compound, symmetry, method, result
C₁₂H₁₃N₃O₆, P2₁, r2SCAN+rVV10, shortest H–O distance 0.98 Å; shortest C–H distance 1.08 Å; shortest O–N distance 1.23 Å; shortest C–N distance 1.32 Å; closest N–N contact distance 1.35 Å; closest C–C contact distance 1.38 Å
GaAg₂Sr₂, C2/m, r2SCAN, shortest Ag–Ga distance 2.67 Å; shortest Sr–Ag distance 3.28 Å
Pt₄Sr₂Sb₃As, P4̄m2, r2SCAN, shortest Pt–As distance 2.63 Å; shortest Pt–Sb distance 2.63 Å; shortest Sr–Pt distance 3.49 Å
AgRuSb₆, C2/m, r2SCAN+rVV10, shortest Ru–Sb distance 2.61 Å; shortest Ag–Sb distance 2.74 Å
Sc₂GeP, Cmcm, r2SCAN, shortest Sc–P distance 2.53 Å; closest Ge–Ge contact distance 2.63 Å
Pd₃AgSe₆, R3, r2SCAN, shortest Pd–Se distance 2.51 Å; shortest Ag–Se distance 2.63 Å
V₂AcRb₃O₈, P3̄m1, r2SCAN, shortest V–O distance 1.65 Å; shortest Ac–O distance 2.47 Å; shortest Rb–O distance 2.69 Å
C36 Ni₂Mg, P6₃/mmc, r2SCAN, closest Ni–Ni contact distance 2.34 Å; shortest Mg–Ni distance 2.79 Å
CsCe2AgS5, I4/mcm, r2SCAN+rVV10, shortest Ag–S distance 2.52 Å; shortest Ce–S distance 2.69 Å; shortest Cs–S distance 3.57 Å
ordered In₀.₆Ga₀.₄, C2/c, r2SCAN, closest Ga–Ga contact distance 2.62 Å; shortest In–Ga distance 2.80 Å
RhNi₃Y₂, R3̄m, r2SCAN, closest Ni–Ni contact distance 2.51 Å; shortest Ni–Rh distance 2.60 Å; shortest Y–Rh distance 2.96 Å
Na₂BSO₄F₃, P1̄, r2SCAN, shortest B–F distance 1.38 Å; shortest S–O distance 1.45 Å; shortest B–O distance 1.48 Å; shortest Na–F distance 2.29 Å; shortest Na–O distance 2.32 Å
C₁₃H₁₈ClNO₂, P1̄, r2SCAN+rVV10, shortest H–N distance 1.03 Å; shortest C–H distance 1.08 Å; shortest C–O distance 1.26 Å; closest C–C contact distance 1.34 Å; shortest C–Cl distance 1.74 Å
belovite-type NaSr₃GdP₃O₁₂F, -, r2SCAN, shortest P–O distance 1.53 Å; shortest Gd–O distance 2.40 Å; shortest Sr–F distance 2.41 Å; shortest Na–O distance 2.43 Å
Sc3Zr2Zn, P4/mmm, r2SCAN, shortest Sc–Zn distance 2.90 Å; shortest Sc–Zr distance 3.20 Å; closest Sc–Sc contact distance 3.23 Å
BaMgAgAu, R3m, r2SCAN, shortest Mg–Au distance 2.79 Å; shortest Mg–Ag distance 2.82 Å; shortest Ba–Ag distance 3.36 Å
FeLiNa₂N₂, Ibam, r2SCAN+rVV10, shortest Fe–N distance 1.87 Å; shortest Li–N distance 2.02 Å; shortest Na–N distance 2.73 Å
RuNaKBr₆, P312, r2SCAN+rVV10, shortest Ru–Br distance 2.49 Å; shortest Na–Br distance 2.89 Å; shortest K–Br distance 3.21 Å
C₁₉H₃₁ClN₂O, P1, r2SCAN+rVV10, shortest H–N distance 1.02 Å; shortest C–H distance 1.08 Å; shortest C–O distance 1.23 Å; closest C–C contact distance 1.39 Å; shortest H–Cl distance 2.08 Å
AgPt₃Ba₈, R3̄m, r2SCAN+rVV10, shortest Ba–Pt distance 3.11 Å; shortest Ba–Ag distance 3.28 Å
SnCo₅Sc₂Si₂, P4/mbm, r2SCAN, shortest Co–Si distance 2.23 Å; shortest Co–Sn distance 2.65 Å; shortest Sc–Si distance 2.68 Å
RhNi₃Rb₂F₁₂, R3̄m, r2SCAN+U, shortest Ni–F distance 1.93 Å; shortest Rh–F distance 1.95 Å; shortest Rb–F distance 2.98 Å
Ga₃CuSc₄, R3̄m, r2SCAN, shortest Sc–Ga distance 2.80 Å; shortest Sc–Cu distance 2.85 Å
TiK₂TeO₆, R3, r2SCAN, shortest Te–O distance 1.92 Å; shortest Ti–O distance 1.95 Å; shortest K–O distance 2.57 Å